gas-phase dissociative ionization e⁻ + Si(nPr)(OMe)2 → Si(OMe)2 + nPr⁺ (rearranged) + 2 e⁻
functional: CCSD(T)//ωB97X-D3(BJ)
remark: not checked against measurements
0 K thermochemical threshold energy: 8.82 eV

the gas-phase dissociative ionization e⁻ + SiF3(OMe) → SiF2(OMe)⁺ + F + 2 e⁻
functional: PBE0-D3(BJ)//ωB97X-D3(BJ)
remark: not checked against measurements
0 K thermochemical threshold energy: 14.74 eV

reaction MoCl(CO)(g) + e⁻ → Mo(CO)⁻(g) + Cl(g)
functional: r²SCAN-D4//ωB97X-D3(BJ)
remark: not checked against measurements; a ground state's spin is unsure
0 K thermochemical threshold energy: 4.04 eV

gas-phase ion-pair formation e⁻ + B(O)Me → BMe⁺ + O⁻ + e⁻
functional: B2GP-PLYP-D3(BJ)//ωB97X-D3(BJ)
remark: not checked against measurements
0 K thermochemical threshold energy: 16.55 eV

the gas-phase ion-pair formation e⁻ + (SiMeCl2)2 → CH3SiClSiCl2CH3⁺ (rearranged) + Cl⁻ + e⁻, parent molecule: 1,1,2,2-tetrachloro-1,2-dimethyldisilane
functional: r²SCAN-D4//ωB97X-D3(BJ)
remark: not checked against measurements
0 K thermochemical threshold energy: 7.88 eV

reaction MoOS(g) + e⁻ → MoS⁻(g) + O(g)
functional: PBE0-D3(BJ)//ωB97X-D3(BJ)
remark: not checked against measurements
0 K thermochemical threshold energy: 4.50 eV

gas-phase DEA channel CF$_{3}$CH$_{2}$OCF$_{2}$CHF$_{2}$ + e⁻ → CF$_{3}$CH$_{2}$OCF$_{2}$ + CHF$_{2}$⁻, parent molecule: 1,1,2,2-tetrafluoroethyl 2,2,2-trifluoroethyl ether
functional: B2GP-PLYP-D3(BJ)//ωB97X-D3(BJ)
remark: not checked against measurements
0 K thermochemical threshold energy: 3.29 eV

gas-phase dissociative ionization e⁻ + BMe(OMe)2 → B(OMe)2 + CH3⁺ + 2 e⁻
functional: PBE0-D3(BJ)//ωB97X-D3(BJ)
remark: not checked against measurements
0 K thermochemical threshold energy: 14.36 eV

gas-phase dissociative electron attachment e⁻ + ZnEtBr → ZnBr⁻ + C2H5
functional: CCSD(T)//ωB97X-D3(BJ)
remark: not checked against measurements
0 K thermochemical threshold energy: 0.79 eV

Br⁺ fragment ion production via e⁻ + TeHBr → TeH + Br⁺ + 2e⁻ in the gas phase
functional: CCSD(T)//ωB97X-D3(BJ)
remark: not checked against measurements
0 K thermochemical threshold energy: 13.65 eV

the gas-phase dissociative electron attachment e⁻ + SiMeCl3 → SiCl3 + CH3⁻
functional: PBE0-D3(BJ)//ωB97X-D3(BJ)
remark: not checked against measurements
0 K thermochemical threshold energy: 3.94 eV

gas-phase dissociative ionization e⁻ + Cu(acac)(CNMe) → Cu(CNMe)⁺ + acac + 2 e⁻, CNMe: methyl isocyanide, acac: acetylacetonato
functional: B2GP-PLYP-D3(BJ)//ωB97X-D3(BJ)
remark: not checked against measurements
0 K thermochemical threshold energy: 10.10 eV

the gas-phase dissociative ionization e⁻ + Hf(CH2Ph)Cl3 → Hf(CH2Ph)Cl2⁺ (rearranged) + Cl + 2 e⁻
functional: PBE0-D3(BJ)//ωB97X-D3(BJ)
remark: not checked against measurements
0 K thermochemical threshold energy: 10.71 eV

gas-phase dissociative electron attachment e⁻ + Rh(iPr-amd)(CO)2 → Rh(CO)2 + iPr-amd⁻, iPr-amd: N,N'-diisopropylacetamidinato
functional: PBE0-D3(BJ)//ωB97X-D3(BJ)
remark: not checked against measurements
0 K thermochemical threshold energy: 2.11 eV

gas-phase dissociative electron attachment e⁻ + MoPhCl5 → MoCl5⁻ + Ph
functional: B2GP-PLYP-D3(BJ)//ωB97X-D3(BJ)
remark: not checked against measurements
0 K thermochemical threshold energy: -2.80 eV

reaction ReH$_{4}$(g) + e⁻ → ReH$_{3}$⁻(g) + H(g)
functional: B2GP-PLYP-D3(BJ)//ωB97X-D3(BJ)
remark: not checked against measurements
0 K thermochemical threshold energy: 1.45 eV

the gas-phase dissociative ionization e⁻ + RuCl3Br → RuCl2Br⁺ + Cl + 2 e⁻
functional: B2GP-PLYP-D3(BJ)//ωB97X-D3(BJ)
remark: not checked against measurements; a ground state's spin is unsure
0 K thermochemical threshold energy: 11.78 eV

the gas-phase dissociative ionization e⁻ + MoH2Cl → MoHCl⁺ (rearranged) + H + 2 e⁻
functional: ωB97M-V//ωB97X-D3(BJ)
remark: not checked against measurements
0 K thermochemical threshold energy: 10.51 eV

gas-phase dissociative ionization e⁻ + Ru(CNMe) → Ru + CNMe⁺ + 2 e⁻, CNMe: methyl isocyanide
functional: B2GP-PLYP-D3(BJ)//ωB97X-D3(BJ)
remark: not checked against measurements; an atom's spin-orbit lowering may be too small
0 K thermochemical threshold energy: 13.26 eV

reaction SnH$_{2}$(NH$_{3}$)(g) + e⁻ → SnH(NH$_{3}$)⁺(g) + H⁻(g) + e⁻
functional: ωB97M-V//ωB97X-D3(BJ)
remark: not checked against measurements
0 K thermochemical threshold energy: 8.08 eV

electron ionization of gaseous CH$_{3}$CCl$_{3}$ with neutral loss of CCl$_{3}$ to leave CH$_{3}$⁺ and 2 free electrons, parent molecule: 1,1,1-trichloroethane
functional: ωB97M-V//ωB97X-D3(BJ)
0 K thermochemical threshold energy: 13.41 eV

gas-phase dipolar dissociation e⁻ + In(SiCl$_{3}$)Cl$_{2}$ → InCl$_{2}$⁻ + SiCl$_{3}$⁺ + e⁻
functional: ωB97M-V//ωB97X-D3(BJ)
remark: not checked against measurements
0 K thermochemical threshold energy: 7.02 eV

the gas-phase dissociative electron attachment e⁻ + SiMe2(NH2) → SiMe(NH2) + CH3⁻
functional: PBE0-D3(BJ)//ωB97X-D3(BJ)
remark: not checked against measurements
0 K thermochemical threshold energy: 2.28 eV

the gas-phase dissociative ionization e⁻ + HfCl2I → HfCl2⁺ + I + 2 e⁻
functional: CCSD(T)//ωB97X-D3(BJ)
remark: not checked against measurements
0 K thermochemical threshold energy: 11.17 eV